HSE06 hybrid DFT run on monoclinic hafnia, interstitial copper complexed with strontium replacing hafnium, ground-state structure at each charge state q (remark: not checked against measurements) finished: formation enthalpy change ΔHf of the defect (q = -1, EF = E_VBM) at -1.5% hydrostatic volumetric strain = 330 meV, formation enthalpy change ΔHf of the defect (q = -1, EF = E_VBM) at +1.5% hydrostatic volumetric strain = -334 meV, change in defect formation energy at -2% biaxial strain in the (001) plane for charge state -1, with the Fermi level at the VBM = 837 meV, change in defect formation energy at +2% biaxial strain in the (001) plane for charge state -1, with the Fermi level at the VBM = -792 meV, change in defect formation energy at -1% strain under uniaxial stress along [100], charge state -1, Fermi level at the VBM = 146 meV, change in defect formation energy at +1% strain under uniaxial stress along [100], charge state -1, Fermi level at the VBM = -154 meV